Computed values

When TiMn2Tl2Se4 [C2/m, #12] is calculated with r²SCAN, the hole mass (along b) is 0.90 m_e and the hole mass (at 24° from [101]) is 8.2 m_e.
We ran r²SCAN on CsMgAlF6 [Imma] and found that its hole mass (along b) is 5.5 m_e, its hole mass (along c) is 29 m_e and its hole mass (along a) is 36 m_e.